Computed values

GGA-PBEsol predicts that InBGaAl<sub>2</sub>As<sub>5</sub> (R3m, rhombohedral) has a formation enthalpy of -0.12 eV atom⁻¹.

GGA-PBEsol predicts that IrPtCuAl<sub>3</sub> (P4mm, tetragonal) has a formation enthalpy of -0.68 eV atom⁻¹.

r²SCAN predicts that Cd<sub>2</sub>AsCl (R-3m, rhombohedral) has a formation enthalpy of -0.51 eV atom⁻¹.

GGA-PBEsol predicts that Mn2NiS2Se (P3m1) (remark: doubtful) has a formation enthalpy of -0.38 eV atom⁻¹.

GGA-PBE predicts that AgAs<sub>2</sub> (I4/mcm, tetragonal) has a formation enthalpy of 0.27 eV atom⁻¹.

rev-vdW-DF2 gives SnI2 (Pnma) a formation enthalpy of -0.80 eV atom⁻¹. Measurements on SnI2 (C2/m) find a formation enthalpy of -143.5 kJ/mol (298 K).

r2SCAN+D4 gives LiCH3O3 (Pna21) a formation enthalpy of -1.31 eV atom⁻¹.

LDA gives ordered In<sub>0.8</sub>Al<sub>0.2</sub>As<sub>0.4</sub>Sb<sub>0.6</sub> (R3m, rhombohedral) (remark: doubtful: it includes the strain energy of another functional's geometry) a formation enthalpy of -0.10 eV atom⁻¹.

revPBE gives ScAl<sub>2</sub>N<sub>3</sub> (P3m1, trigonal) (remark: doubtful: it includes the strain energy of another functional's geometry) a formation enthalpy of -1.25 eV atom⁻¹.

rev-vdW-DF2 predicts that Pd<sub>2</sub>CuSn (P-6m2, hexagonal) has a formation enthalpy of -0.14 eV atom⁻¹.

GGA-PBE gives ordered KTa<sub>0.5</sub>Nb<sub>0.5</sub>O<sub>3</sub> (Fm-3m, cubic) (remark: doubtful: it includes the strain energy of another functional's geometry) a formation enthalpy of -2.58 eV atom⁻¹.

r²SCAN predicts that BaCaHf2O6 (Amm2) (remark: doubtful: two programs disagree under PBEsol) has a formation enthalpy of -3.58 eV atom⁻¹.